ωB97X-D3(BJ) gives the gas-phase addition pathway from MoO2Cl2 + HCOOH to MoO(HCOO)(OH)Cl2 a ΔS‡(298 K, 1 bar) relative to separated reactants on the singlet surface of -181.8 J/(mol K) and a zero-point energy correction to the activation enthalpy from separated reactants (singlet pathway) of 1.9 kJ/mol.
ωB97X-D3(BJ) gives the gas-phase protolysis RuF5 + (CH3)3CNH2 → Ru((CH3)3CNH)F4 + HF a TS entropy relative to separated reactants at 298 K and 1 bar, quartet path of -179.8 J/(mol K) and a zero-point vibrational energy contribution to the activation enthalpy from separated reactants, quartet path of -1.4 kJ/mol.
ωB97X-D3(BJ) gives the gas-phase reaction MoCp2 + B(OH)(OSiH3)2 → MoH(OB(OSiH3)2)Cp2 (second reactant: a molecular model of boron's hydroxyl; surface modeled: silica) a ΔS‡(298 K, 1 bar) relative to separated reactants on the singlet surface of -202.6 J/(mol K) and a zero-point energy correction to the activation enthalpy from separated reactants (singlet pathway) of -2.4 kJ/mol.
ωB97X-D3(BJ) predicts that the protonolysis reaction RuCl4(g) + N2H4(g) → Ru(NH2NH)Cl3(g) + HCl(g) (remark: a ground state's spin is unsure) has a ΔS‡(298 K, 1 bar) from separated reactants on the triplet surface of -161.7 J/(mol K) and a ΔZPVE from separated reactants to the transition state on the triplet PES of -5.0 kJ/mol.
ωB97X-D3(BJ) predicts that the gas-phase oxidative addition of CH3CH2I to IrCl(CO)3 to form Ir(C2H5)ClI(CO)3 has a ΔS‡(298 K, 1 bar) relative to separated reactants on the singlet surface of -173.6 J/(mol K) and a zero-point energy correction to the activation enthalpy from separated reactants (singlet pathway) of -1.9 kJ/mol.
ωB97X-D3(BJ) gives the gas-phase protolysis MoO2(acac)2 + CH3CH(CH3)OH → MoO2(CH3CH(CH3)O)(acac) + Hacac (Hacac: acetylacetone (enol), acac: acetylacetonate) a ΔS‡(298 K, 1 bar) relative to separated reactants on the singlet surface of -190.3 J/(mol K) and a zero-point energy correction to the activation enthalpy from separated reactants (singlet pathway) of -5.9 kJ/mol.
ωB97X-D3(BJ) predicts that the ligand redistribution Co(CH2CHCH2)(CO)3(g) + SiH2I2(g) → CoI(CO)3(g) + SiH2ICH2CHCH2(g) has a ΔS‡(298 K, 1 bar) relative to separated reactants on the singlet surface of -184.0 J/(mol K) and a zero-point energy correction to the activation enthalpy from separated reactants (singlet pathway) of 2.4 kJ/mol.
ωB97X-D3(BJ) gives the gas-phase protolysis Rh(EtCp)(cod) + HCOOH → Rh(HCOO)(cod) + EtCpH (EtCpH: 1-ethylcyclopentadiene, cod: 1,5-cyclooctadiene) a ΔS‡(298 K, 1 bar) relative to separated reactants on the singlet surface of -172.6 J/(mol K) and a zero-point energy correction to the activation enthalpy from separated reactants (singlet pathway) of -11.0 kJ/mol.